We ran r²SCAN+rVV10 on TcCl4 in Cmmm and found that its largest site-resolved magnetic moment is 1.93 Bohr magnetons, its magnetization is 0.00 T and its ferromagnetic stabilization energy relative to the lowest competing magnetic order is -8.8 meV per magnetic atom.